Simulation summary

compound	symmetry	case	functional	remark	result
(0001) face of beta-Si3N4 carrying 6.0 NH2 sites and 6.0 NH sites per nm²	-	band of the N-H stretch of hydrogen-bonded NH bonded to two Si (the lower in wavenumber of 2 such; one mode per cell) at the reacting site after the step N-H* + SiHCl3 → N-SiHCl2* + HCl, simulation cell of 1.5 nm²	r2SCAN+rVV10	such values missed their lab check in r2SCAN+rVV10; the product may have lower forms	band position (harmonic approximation) 3219 1/cm; harmonic wavenumber with deuterium substituted for hydrogen 2354 1/cm
MgO	Fm-3m	Sc on Mg's site next to Sc on Mg's site, charge +1, spin 1/2, about D2h symmetry	DD-PBE0 on HSE06 geometries	-	summed spin population Σρ(Mg) 0.04 electrons; summed spin population Σρ(O) 0.18 electrons; summed spin population Σρ(Sc) 0.79 electrons